Calculated properties

one extra Al atom in phosphosilicate glass whose P:Si atomic ratio is 1:8, in the 0 charge state, mean over the most stable site of each cell by DFT-r2SCAN (remark: the glass is a bond-switching model; charge or spin leaves the guest in some cells) => net Bader charge of Al 2.59 e, net magnetic moment (spin) 1 μB
an adlayer of Al(CH3) on Al/Co-terminated CoAl(110), 0.91 nm² cell by rev-vdW-DF2 => surface work function at 1.1 adsorbates/nm² 4.72 eV, mean atoms-in-molecules (Bader) net charge per adsorbate at 1.1 per square nanometre 0.90 e, surface work function at 2.2 adsorbates/nm² 4.56 eV, mean atoms-in-molecules (Bader) net charge per adsorbate at 2.2 per square nanometre 0.94 e, surface work function at 3.3 adsorbates/nm² 4.45 eV, mean atoms-in-molecules (Bader) net charge per adsorbate at 3.3 per square nanometre 0.91 e
amorphous SiO2 with a surface Si-CH3 density of 4.1 nm⁻², C atom (in a molecule with no bond to the surface; bonded to N and 2 C; C-N 1.38 Å, C-C 1.40 to 1.41 Å) of intact adsorbed benzotriazole, 0.69 nm⁻² coverage by r2SCAN ΔSCF on r2SCAN+rVV10 geometries (remark: not checked against measurements; one small patch, and a learned potential made the glass) => core-level C 1s binding-energy shift (relative to C bonded to N and 2 C in gaseous benzotriazole, 1.38, 1.40 and 1.41 Å from its heavy neighbours) -1.20 eV, initial-state part of the C 1s shift (relative to C bonded to N and 2 C in gaseous benzotriazole, 1.38, 1.40 and 1.41 Å from its heavy neighbours) -0.34 eV, final-state (screening) part of the C 1s shift (relative to C bonded to N and 2 C in gaseous benzotriazole, 1.38, 1.40 and 1.41 Å from its heavy neighbours) -0.86 eV
vacancy-compensated Mg-doped Pca2₁ HfO2, Mg on 6.25% of cation sites and vacancies on 3.12% of O sites, coherently strained (111) film, 0% biaxial, disorder represented by one Hf30Mg2O62 quasirandom cell, single ferroelectric domain, 1-axis long, 3-axis parallel to the fluorite-referenced polarization by DFT-PBEsol (remark: not checked against measurements) => 33 component of the piezoelectric stress tensor e -0.93 C/m2, 31 component of the piezoelectric stress tensor e -0.93 C/m2, 32 component of the piezoelectric stress tensor e -1.07 C/m2, 15 component of the piezoelectric stress tensor e -0.05 C/m2, 24 component of the piezoelectric stress tensor e 0.64 C/m2